{"formula": "GaN (hexagonal, P63mc) with 6.25% Se occupancy on the N site (2.7×10²¹ cm⁻³)", "case": "periodic array of neutral dopants, at the undoped r2SCAN lattice, no spin-orbit coupling", "xc": "TASK on r²SCAN geometries", "remark": "not checked against measurements; its carriers are neither clearly free nor bound; the conduction band edge is ill-defined", "doping-induced shift of the lowest level of the split conduction band edge [eV]": -0.641, "spectral weight of the lowest CBM-derived level [%]": 59, "energy of the second-lowest split conduction-band-edge level in the doped crystal relative to the undoped edge [eV]": 0.969, "spectral weight of the second-lowest sublevel of the split CBM [%]": 32}